{"formula": "Co2IrRuSi8", "sg": "Cmmm, #65", "xc": "PW91", "remark": "doubtful: it includes the strain energy of another functional's geometry", "energy of mixing ΔE_mix (reference states: RuCo3Si8 and RuIr3Si8, both in space group Cmmm) [meV atom⁻¹]": -3.937}